DFT results

WBr5(ads) on Si-terminated t-WSi2(112) (H precoverage = 7.2 nm⁻²), supercell area of 1.24 nm² | r2SCAN+rVV10//rev-vdW-DF2 (remark: the same calculation in rev-vdW-DF2 missed its lab check on clean surfaces; the layer rearranges into a higher form than its reference, and a lower one may exist) | adsorbate binding energy (negative = attractive): -1.86 eV | adsorption energy relative to that on the clean surface (positive = destabilized): 1.90 eV
SiHCl<sub>3</sub> adsorbed on the hydroxylated bixbyite In<sub>2</sub>O<sub>3</sub> (111) surface (3.4 bridging OH nm⁻²), coverage 0.56 per nm², intact | RPBE-D3//r2SCAN+rVV10 (remark: not checked against measurements) | electronic adsorption energy ΔE<sub>ads</sub>, exothermic negative: -1.00 eV
H2 adsorbed on Si-terminated CoSi2(111) precovered with 10.8 H per nm², 1.12 nm² cell | RPBE//rev-vdW-DF2 (remark: the same calculation in rev-vdW-DF2 missed its lab check on clean surfaces) | adsorbate binding energy (negative = attractive): 0.02 eV | adsorption energy relative to that on the clean surface (positive = destabilized): 0.00 eV
pyridine adsorbed on bare Si(111), with adatoms and rest atoms (2×2), coverage 0.65 per nm², intact | rev-vdW-DF2//r2SCAN+rVV10 (remark: the same calculation in r2SCAN+rVV10 missed its lab check) | electronic adsorption energy ΔE<sub>ads</sub>, exothermic negative: -1.31 eV